DFT results

HSE06 predicts that a complex of hafnium-site aluminum and hafnium-site aluminum in ferroelectric orthorhombic HfO2 (charge -1, spin 1/2, about C1 symmetry, nucleus: O with 1 Al at 2.03 Å, 2 Hf at 2.05 to 2.16 Å and 1 O at 2.23 Å, 2.23 Å from the atom with the most spin) (remark: this charge is never the stable one; the electron may be partly the host's own) has a net p spin on the atom (in its PAW sphere) of 0.202 electrons.
HSE06 gives germanium-site yttrium in rutile GeO2 (charge 0, spin 1/2, about Cs symmetry, nucleus: O with 3 Ge at 1.87 to 1.92 Å, 2.52 Å from the atom with the most spin, mean of 2 alike) a net p spin on the atom (in its PAW sphere) of 0.033 electrons.
HSE06 predicts that aluminum-site scandium in sapphire (Al2O3) (charge +1, spin 1/2, about C1 symmetry, nucleus: O with 3 Al at 1.86 to 2.01 Å, with the most spin) has a net p spin on the atom (in its PAW sphere) of 0.509 electrons.
HSE06 predicts that a complex of aluminum-site calcium and a vacancy on the nitrogen sublattice in AlN (charge +1, spin 1/2, about Cs symmetry, nucleus: N with 4 Al at 1.82 to 1.90 Å, 1.82 Å from the atom with the most spin, mean of 2 alike) has a net p spin on the atom (in its PAW sphere) of 0.020 electrons.
HSE06 predicts that Ga on Zr's site in monoclinic ZrO2 (P21/c) (charge +1, spin 1, about C1 symmetry, nucleus: O with 3 Zr at 2.03 to 2.18 Å, 2.89 Å from the atom with the most spin) (remark: a lower, rearranged state exists) has a net p spin on the atom (in its PAW sphere) of 0.023 electrons.
HSE06 gives Si on Y's site next to a vacancy of O in cubic Y2O3 (Ia-3) (charge 0, spin 1/2, on the Y site with 6 O at a mean 2.28 Å, about C1 symmetry, nucleus: O with 3 Y at 2.17 to 2.20 Å, 3.36 Å from the atom with the most spin) (remark: this charge is never the stable one) a net p spin on the atom (in its PAW sphere) of 0.007 electrons.
HSE06 predicts that boron-site chromium in cubic BN (No. 216) (charge 0, spin 3/2, about C2v symmetry, nucleus: N with 4 B at 1.53 to 1.57 Å, 3.99 Å from the atom with the most spin, mean of 2 alike) has a net p spin on the atom (in its PAW sphere) of 0.006 electrons.
HSE06 predicts that a complex of gallium-site aluminum and gallium-site cadmium in GaN (charge 0, spin 1/2, about Cs symmetry, nucleus: N with 3 Ga at 1.94 to 1.95 Å and 1 Cd at 2.26 Å, with the most spin) has a net p spin on the atom (in its PAW sphere) of 0.388 electrons.